solid solution of 38 mol% ZnS in ZnSe, N-doped at a level of 10^15.6 cm⁻³, grown under hydrogen (10^0 bar, 600 °C, anion share 0.31) and thermally annealed at 600 °C / HSE (33% exact exchange) defect energies in mass action (remark: hydrogen from H2 or its compound with the anion, whichever gives it the lower chemical potential) / log10 of the holes per cm³: 15.55
InSe containing 10^18 Cd atoms/cm³, grown at 650 °C and anion richness 1 (0 = anion-poor, 1 = anion-rich) / HSE06 defect energies in mass action / log10 of the holes per cm³: 17.15 / log10 of the compensating charge per cm³: 16.92 / supersaturation: 0.311 eV
GaAs containing 10^20.3 Zn atoms/cm³, grown at 900 °C and anion richness 0.65 (0 = anion-poor, 1 = anion-rich) / VASP (PBEsol with hybrid band edges) / log10 of the holes per cm³: 20.17 / log10 of the solubility per cm³: 20.34 / supersaturation: -0.0106 eV
1200 °C-grown Si with 10^17.1/cm³ B doping / VASP (PBEsol with hybrid band edges) / log10 of the holes per cm³: 17.08 / acceptor level: 0.0274 eV / supersaturation: -1.05 eV
solid solution of 30 mol% GaP in GaAs, Mg-doped at a level of 10^18.9 cm⁻³, grown under hydrogen (10^−1 bar, 900 °C, anion share 0.5) and thermally annealed at 475 °C / VASP (PBEsol with hybrid band edges) / log10 of the holes per cm³: 18.80 / acceptor level: 0.0260 eV / supersaturation: 0.0946 eV
AlSb, doped with 10^19.95 cm⁻³ Zn, grown at 900 °C with anion share 0.8 / VASP (PBEsol) / log10 of the holes per cm³: 19.95 / acceptor level: 0.0303 eV / supersaturation: -0.417 eV
GaP doped with carbon to 10^17.2 atoms/cm³ and grown at a temperature of 800 °C (anion share 0.35) / VASP (PBEsol with hybrid band edges) / log10 of the holes per cm³: 17.17 / log10 of the compensating charge per cm³: 13.95 / log10 of the solubility per cm³: 14.37 / supersaturation: 0.949 eV
BP, doped with 10^19.2 cm⁻³ Be, grown at 1100 °C with anion share 0.2 and 10^−2 bar of hydrogen, annealed at 925 °C / VASP (PBEsol) / log10 of the holes per cm³: 19.20 / acceptor level: 0.0710 eV / log10 of the solubility per cm³: 19.73 / supersaturation: -0.245 eV
GaP containing 10^16.7 Be atoms/cm³, grown at 1000 °C and anion richness 0.4 (0 = anion-poor, 1 = anion-rich) / our DFT code (r2SCAN) / log10 of the holes per cm³: 16.69 / acceptor level: 0.0392 eV / supersaturation: -1.52 eV
Mg-doped CuGaO2 (10^20.7 cm⁻³) grown at 630 °C with an anion share of 0.6 and a Cu share of 1 / VASP (PBEsol) / log10 of the holes per cm³: 19.57 / acceptor level: 0.452 eV / log10 of the compensating charge per cm³: 14.56
GaAs, doped with 10^18.2 cm⁻³ Be, grown at 600 °C with anion share 0.5 / VASP (PBEsol with hybrid band edges) / log10 of the holes per cm³: 18.20 / acceptor level: 0.0202 eV / log10 of the compensating charge per cm³: 13.13 / supersaturation: -0.476 eV
GaSe containing 10^18.05 Cd atoms/cm³, grown at 900 °C and anion richness 1 (0 = anion-poor, 1 = anion-rich) / VASP (PBEsol with hybrid band edges) / log10 of the holes per cm³: 16.61 / log10 of the compensating charge per cm³: 17.47 / supersaturation: 0.0438 eV
WS2 containing 10^20.43 Nb atoms/cm³, grown at 1100 °C and anion richness 1 (0 = anion-poor, 1 = anion-rich) / VASP (PBEsol with hybrid band edges) / log10 of the holes per cm³: 20.43 / supersaturation: 0.00675 eV
InAs, doped with 10^19.39 cm⁻³ Zn, grown at 900 °C with anion share 0.7 / VASP (PBEsol with hybrid band edges) / log10 of the holes per cm³: 19.31 / log10 of the compensating charge per cm³: 18.4 / log10 of the solubility per cm³: 21.00 / supersaturation: -0.329 eV
CuGaO2–CuAlO2 alloy (5% CuAlO2) doped with Ca to 10^17.7 cm⁻³, grown at 650 °C, anion share 0.5, copper share 0.6 and a hydrogen partial pressure of 10^0 bar, with a post-growth anneal at 500 °C / our DFT code (r2SCAN) (remark: hydrogen from H2 or its compound with the anion, whichever gives it the lower chemical potential) / log10 of the holes per cm³: 18.66
CdTe containing 10^16.8 P atoms/cm³, grown at 480 °C and anion richness 0.3 (0 = anion-poor, 1 = anion-rich) / our DFT code (r2SCAN) / log10 of the holes per cm³: 16.77 / log10 of the solubility per cm³: 18.57 / supersaturation: -0.511 eV
GaSb containing 10^20.15 Zn atoms/cm³, grown at 700 °C and anion richness 0.7 (0 = anion-poor, 1 = anion-rich) / VASP (PBEsol with hybrid band edges) / log10 of the holes per cm³: 20.15 / log10 of the compensating charge per cm³: 17.38 / supersaturation: -0.156 eV
SiGe:Ga (8% Ge, N_Ga = 10^20.11 cm⁻³, T_growth = 900 °C) / our DFT code (r2SCAN) / log10 of the holes per cm³: 20.11 / log10 of the compensating charge per cm³: 12.14
BAs containing 10^18.45 Be atoms/cm³, grown at 900 °C and anion richness 1 (0 = anion-poor, 1 = anion-rich) / our DFT code (r2SCAN) / log10 of the holes per cm³: 18.33 / supersaturation: -0.483 eV
4H-SiC:Al ([Al] = 10^17 cm⁻³, growth temperature 1600 °C, anion share 1) / VASP (PBEsol with hybrid band edges) / log10 of the holes per cm³: 15.26 / acceptor level: 0.354 eV / log10 of the compensating charge per cm³: 12.36 / supersaturation: -1.54 eV
SnSe containing 10^19.6 Li atoms/cm³, grown at 450 °C and anion richness 1 (0 = anion-poor, 1 = anion-rich) / our DFT code (r2SCAN) / log10 of the holes per cm³: 19.95 / log10 of the compensating charge per cm³: 13.36 / supersaturation: -0.0762 eV
SnSe containing 10^19.6 Ag atoms/cm³, grown at 450 °C and anion richness 1 (0 = anion-poor, 1 = anion-rich) / VASP (PBEsol with hybrid band edges) / log10 of the holes per cm³: 19.56 / acceptor level: 0.00916 eV / supersaturation: 0.154 eV
SnS containing 10^19.7 Na atoms/cm³, grown at 450 °C and anion richness 1 (0 = anion-poor, 1 = anion-rich) / our DFT code (r2SCAN) / log10 of the holes per cm³: 20.00 / log10 of the compensating charge per cm³: 13.2 / supersaturation: -0.208 eV
MoS2, doped with 10^19.5 cm⁻³ Nb, grown at 1100 °C with anion share 0.85 / HSE06 defect energies in mass action / log10 of the holes per cm³: 18.40 / supersaturation: -0.836 eV